Calculated properties

crystal & system & method & remark & result \\
\hline
parallel bilayer of WSi2N4 on MoSi2N4 with its upper layer shifted 7/12 of the cell's long diagonal from AbBcBbA AbBcBbA stacking & sites lettered from the bottom, anions in capitals, strained to a common lattice, AbBcBbA BcCaCcB is at 1/3 & r2SCAN+rVV10 & not checked against measurements & energy relative to AbBcBbA BcCaCcB stacking 6.97 meV per unit cell; vertical distance between the nearest atomic planes of adjacent layers 3.043 Å; potential step ΔV (upper minus lower vacuum) -85.6 mV \\
a parallel bilayer of WSi2N4 midway between AbBcBbA BcCaCcB and AbBcBbA CaAbAaC stacking & sites lettered from the bottom, anions in capitals & optB86b-vdW & not checked against measurements; sensitive to the choice of valence shells & energy relative to AbBcBbA BcCaCcB stacking 11.82 meV per unit cell; vertical distance between the nearest atomic planes of adjacent layers 3.073 Å \\
parallel bilayer of MoSi2N4 midway between AbBcBbA BcCaCcB and AbBcBbA CaAbAaC stacking & sites labeled bottom to top, uppercase for anions and lowercase for cations & DFT (LDA) & not checked against measurements & energy relative to AbBcBbA BcCaCcB stacking 9.74 meV per unit cell; vertical distance between the nearest atomic planes of adjacent layers 3.103 Å \\